DFT results

The Si-Si pair (Si(Hf)–Si(Hf)) in ferroelectric orthorhombic HfO2 (+1 charge state, S = 1/2, symmetry close to C1) was studied in HSE06 (remark: a lower, rearranged state exists; the electron may be partly the host's own), where its total net spin on hafnium atoms equals -0.01 electrons, its total net spin on oxygen atoms equals 1.03 electrons and its total net spin on silicon atoms equals -0.02 electrons.